First-principles data

dissociation of adsorbed BH3 into adsorbed BH2 and H on O-precovered Mo(110) (8.0 O atoms per nm²), A = 1.12 nm² by optB88-vdW//rev-vdW-DF2 (remark: the same calculation in rev-vdW-DF2 missed its lab check on clean surfaces' barriers) => E_a,rev (from separately adsorbed products) 0.45 eV, E_TS(covered) − E_TS(clean), both relative to the gas phase 0.82 eV